Task: estimate the r2SCAN+rVV10 result for KVOF$_3$ [Aea2].
Answer: largest atomic magnetic moment 0.72 μB, saturation magnetization 0.00 T and FM stabilisation energy against the most favourable competing order -9 meV per magnetic atom

Q: What does DFT-r2SCAN give for Ca3SiH2 [Pnma]?
A: The magnetic moment is 0.00 μB/atom.